Simulation summary

Crystal & Symmetry & Case & Theory & Electronic density of states near the Fermi level (within about 0.4 eV) [states/eV per atom] \\
\hline
Au$_{5}$BiMg & #123 & neutral point defect Au$_\text{i}$, 28 atoms per supercell & optB88-vdW & 0.335 \\